First-principles data

| compound | symmetry | system | functional | E$_{f}$ [eV per atom] | observed |
|---|---|---|---|---|---|
| In$_{8}$V$_{7}$O$_{28}$(NO$_{4}$) | Cmm2 | - | DFT-r2SCAN | -2.05 | - |
| Pd$_{4}$ZnAlI | P4/mmm | - | DFT-r2SCAN | -0.45 | - |
| Cu$_{3}$S$_{2}$ | R-3m | - | DFT-r2SCAN | -0.23 | - |
| CsPr$_{3}$Ru$_{6}$Ir$_{2}$Si$_{6}$Sb$_{2}$ | P-4m2 | - | DFT-r2SCAN | -0.82 | - |
| Sr$_{3}$Mn$_{2}$O$_{8}$ | R-3m | - | r2SCAN+rVV10 | -2.60 | - |
| ordered In$_{0.5}$Al$_{0.5}$Sb | Pna2$_{1}$ | - | r2SCAN+rVV10 | -0.21 | - |
| Th$_{2}$HfC$_{2}$Se$_{2}$ | I4/mmm | - | DFT-r2SCAN | -1.22 | - |
| Mg5MnO6 | C2/m | - | r2SCAN+U | -2.85 | - |
| Ti$_{2}$W$_{3}$N$_{5}$ | Amm2 | - | DFT-r2SCAN | -0.98 | - |
| PtBr$_{2}$F$_{2}$ | Pmna | - | rev-vdW-DF2 | -0.83 | - |
| Th$_{7}$N$_{8}$ | Fm-3m | - | DFT-r2SCAN | -1.59 | - |
| Ag2HgGeSe2S2 | Pc | - | DFT-r2SCAN | -0.28 | - |
| CaAlSnN$_{3}$ | R3m | - | DFT-HSE06 | -0.69 | - |
| AuGaO$_{2}$ | I-4m2 | - | DFT-r2SCAN | -1.21 | - |
| MgSb$_{8}$ | R-3 | - | r2SCAN+rVV10 | 0.01 | - |
| Li6YN3 | C2/m | - | DFT-HSE06 | -0.62 | - |
| ordered BeTe$_{0.8}$Se$_{0.2}$ | I-4 | - | HSEsol | -0.58 | - |
| As$_{2}$Te$_{3}$ | P2$_{1}$/m | - | r2SCAN+D4 | 0.00 | As2Te3 (monoclinic, C2/m): formation enthalpy -37.7 kJ/mol (298.15 K) |
| Ti$_{4}$V$_{2}$Ga$_{2}$Ge$_{4}$C$_{3}$ | C2/c | - | DFT-r2SCAN | -0.59 | - |
| YWN$_{3}$ | Iba2 | - | DFT-r2SCAN | -1.17 | - |
| ordered In$_{0.5}$Ga$_{0.5}$As | Pna2$_{1}$ | - | r2SCAN+rVV10 | -0.38 | - |
| V2ReB2 | Pmmn | - | DFT-r2SCAN | -0.74 | - |
| (NH$_{4}$)$_{3}$MgZn$_{4}$In$_{2}$F$_{15}$ | C2 | - | DFT-r2SCAN | -1.80 | - |
| CaF2 | P42/mnm | no spin | r2SCAN+rVV10 | -4.19 | CaF2 (fluorite, Fm-3m): formation enthalpy -1228 kJ/mol (298.15 K) |
| Hf$_{6}$W$_{3}$Mo$_{2}$Re$_{6}$Zn | C2 | - | DFT-r2SCAN | -0.29 | - |
| RbZr4O2N3 | P63/mmc | - | DFT-r2SCAN | -2.22 | - |
| Ba$_{3}$Si$_{2}$Po$_{6}$ | R-3c | - | DFT-r2SCAN | -0.99 | - |
| NiRu$_{4}$Cu$_{3}$H$_{2}$ | P3m1 | - | DFT-r2SCAN | 0.10 | - |
| TiIrSi | F-43m | - | DFT-r2SCAN | -0.85 | - |
| Ti$_{6}$WN$_{8}$ | Fm-3m | - | DFT-r2SCAN | -1.60 | - |
| TaN$_{2}$H | R3m | - | r2SCAN+rVV10 | -0.88 | - |
| Y$_{11}$Ga$_{20}$SbO$_{48}$ | C2 | - | r2SCANh | -2.75 | - |